Simulation summary

[r2SCAN+rVV10] isolated slab with 8 metal-atom layers built from bulk ferroelectric Pca21 HfO₂ in the (101) orientation, top and bottom surfaces each losing 2 O per 36 Å² cell and gaining 2 F per O lost, polar direction c (remark: not checked against measurements; it may have no barrier to the lower form; only metastable): spacing between cation layers 1 and 2 (counted from the polarization's positive face) = 1.828 Å, spacing between cation layers 2 and 3 (counted from the polarization's positive face) = 1.811 Å, spacing between cation layers 3 and 4 (counted from the polarization's positive face) = 1.814 Å, spacing between cation layers 4 and 5 (counted from the polarization's positive face) = 1.869 Å, spacing between cation layers 5 and 6 (counted from the polarization's positive face) = 1.807 Å, spacing between cation layers 6 and 7 (counted from the polarization's positive face) = 1.891 Å
[r2SCAN+rVV10] a free-standing (010) film of 6 cation layers cut from polar orthorhombic (Pca21) ZrO2, polar axis c, 2×1 cell, bare (remark: not checked against measurements): spacing between cation layers 1 and 2 (counted from the surface, mean of both faces) = 2.448 Å, spacing between cation layers 2 and 3 (counted from the surface, mean of both faces) = 2.685 Å, spacing between cation layers 3 and 4 (counted from the surface, mean of both faces) = 2.371 Å
[r2SCAN+rVV10] free-standing (-101) slab of monoclinic (P21/c) Hf₀.₅Zr₀.₅O₂ with 8 cation layers, Hf/Zr alternating plane by plane, after adsorption of 2 H₂O per side per 35 Å² cell (remark: not checked against measurements): spacing between cation layers 1 and 2 (counted from the surface, mean of both faces) = 1.896 Å, spacing between cation layers 2 and 3 (counted from the surface, mean of both faces) = 2.008 Å, spacing between cation layers 3 and 4 (counted from the surface, mean of both faces) = 1.980 Å, spacing between cation layers 4 and 5 (counted from the surface, mean of both faces) = 1.970 Å